First-principles data

When AlB2-type MgB2 [P6/mmm] is calculated with r2SCAN, the ρ(300 K) for 8 nm × 8 nm wire from r2SCAN is 17.6 μΩ cm.
We ran r2SCAN on NiRh3Be16Al4 [P-43m] and found that its ρ(300 K) for 8 nm × 8 nm wire from r2SCAN is 81.5 μΩ cm.
We ran r2SCAN on Ti4C3O [Pm-3m] and found that its ρ(300 K) for 8 nm × 8 nm wire from r2SCAN is 30.4 μΩ cm.
When TbCoIn5 [P4/mmm] is calculated with r2SCAN, the ρ(300 K) for 8 nm × 8 nm wire from r2SCAN is 26.1 μΩ cm.
We ran r2SCAN on Lu3GeSe2 [Immm] and found that its ρ(300 K) for 8 nm × 8 nm wire from r2SCAN is 29.4 μΩ cm.
We ran r2SCAN on Li2Zr2N3 [R-3m] and found that its ρ(300 K) for 8 nm × 8 nm wire from r2SCAN is 125.7 μΩ cm.
When Y2Au2In [P4/mbm] is calculated with r2SCAN, the ρ(300 K) for 8 nm × 8 nm wire from r2SCAN is 29.9 μΩ cm.
When HfAu4 [I4/m] is calculated with r2SCAN, the ρ(300 K) for 8 nm × 8 nm wire from r2SCAN is 36.4 μΩ cm.